DFT results

compound & space group & system & functional & result \\
\hline
HgZn3S3Te & R3m & +0.8% biaxial strain in the (0001) plane & Stillinger-Weber (force field) & cell volume per atom 23.1 Å3/atom \\
PtCu6Al7 & P2/m & - & LDA & electronic density of states near the Fermi level (within about 0.4 eV) 0.280 states/eV per atom \\
MgAl2SnO6 & P-3m1 & at 6 GPa & HSE06+D3 & calculated minimum direct energy gap 1.696 eV; median optical excitation energy 12.96 eV \\
ZrNi7 & P-6m2 & - & PET-OMat-S (machine-learned potential) & E_f -0.15 eV per atom \\
Ga3Al3Sb2PAs3 & Cm & - & HSE06 & cell volume per atom 24.3 Å3/atom \\
B7AlAs2Sb6 & Pm & - & r2SCAN & E_f 0.30 eV per atom \\
Pb6SSe4Te & P3m1 & - & rSCAN & E_f -0.63 eV per atom \\
Sc8AsP3Sb4 & I4/mmm & - & PBEsol & electronic density of states near the Fermi level (within about 0.4 eV) 0.171 states/eV per atom \\